First-principles data

Formula	Space group	Case	Method	Remark	Result
Ag2CuGaF6	C2/m	-	r²SCAN+SOC	doubtful	hole mass (harmonic mean over directions) 3.771 m_e
ZnSbSe	Pmn2_1	-	r²SCAN-L	doubtful: it includes the strain energy of another functional's geometry	formation energy -0.18 eV/atom
La2ZnCu3	Pmm2	-	r2SCAN	-	theoretical band gap 0.00 eV
KRuF6 (potassium hexafluororuthenate(V))	P312	-	HSE06	-	lowest optical phonon at the zone centre (negative if imaginary) 29.06 cm⁻¹
RuAl2	I4/mmm	ε_[001] = +2.25%, uniaxial	r2SCAN	without LO-TO splitting	highest zone-center phonon 443 cm-1
Cs2RbZn3H9	R-3m	-	MACE-MPA-0 (machine-learned potential)	-	lowest optical phonon at the zone centre (negative if imaginary) -686.3 cm⁻¹
InSbSe3	P2_1/m	-	rVV10	-	volume 27.7 Å³/atom
Ba2ZnO3	Immm	-	HSE12s	-	theoretical band gap 2.32 eV
AlNbO4 (aluminum orthoniobate)	I-4m2	-	SCAN	-	formation energy -3.10 eV/atom
PdPtAuCu2	Cm	-	PET-OMat-S (machine-learned potential)	-	shear modulus (Hill average) 42.70 GPa; Young's modulus (Hill average) 117.8 GPa; highest zone-centre vibration of the computed cell 195.6 cm⁻¹; energy of mixing from Pd2AuCu2 and Pt2AuCu2 in the C2/m structure -1.765 meV/atom; Poisson's ratio (Hill average) 0.379; longitudinal speed of sound in a polycrystal 3.928 km/s
Ni2Ag2SnSb	P4mm	at the lattice parameters of Ag2Au2SnSb	r2SCAN	-	density of states within about 0.2 eV of the Fermi level 0.591 states/eV per atom
In2Ga3P3Te2Se	Pmm2	-	MACE-MPA-0 (machine-learned potential)	-	volume 26.6 Å³/atom